Calculated properties

| compound | case | functional | remark | result |
|---|---|---|---|---|
| clean Si(001)-2×1, calculated in a cell of four dimers | reaction Si2H6(g) → Si2H5* + H* (dissociative adsorption) at the two atoms of one dimer (bare Si and bare Si), 1.18 nm² cell | transition-state theory on r2SCAN+rVV10 | this method missed its lab check on barriers | lg(r/s⁻¹) per free surface site, gas → TS, 1 Torr, 400 °C 4.2; lg(r/s⁻¹) per free surface site, gas → TS, 1 Torr, 600 °C 3.5; lg(r/s⁻¹) per free surface site, gas → TS, 1 Torr, 800 °C 3.2; lg(r/s⁻¹) per free surface site, gas → TS, 1 Torr, 1000 °C 2.9; common logarithm of the rate constant in s⁻¹ for the adsorbed reactant to cross the barrier at 400 °C 11.4; common logarithm of the rate constant in s⁻¹ for the adsorbed reactant to cross the barrier at 600 °C 11.5 |
| α-cristobalite SiO2(101) with a surface fluorine density of 4.9 nm⁻² | etch step (*O)SiF3 + H2O(g) → *OH + SiF3(OH)(g) (H2O breaking the last Si-O back bond; once the site has reacted with 2 HF), A_cell = 1.63 nm² | transition-state theory on HSE06-D3(BJ)//r2SCAN+rVV10 with a ωB97M-V cluster correction | r2SCAN+rVV10 missed its lab check on barriers | common logarithm of the rate in s⁻¹ per empty site for crossing the barrier from the gas at 1 Torr and 25 °C -12.9; common logarithm of the rate in s⁻¹ per empty site for crossing the barrier from the gas at 1 Torr and 250 °C -6.6; common logarithm of the rate in s⁻¹ per empty site for crossing the barrier from the gas at 1 Torr and 600 °C -3.1; log10 of the rate constant in s⁻¹ for passage from the adsorbed state through the TS at 25 °C -10.1; log10 of the rate constant in s⁻¹ for passage from the adsorbed state through the TS at 250 °C -0.6; log10 of the rate constant in s⁻¹ for passage from the adsorbed state through the TS at 600 °C 4.4 |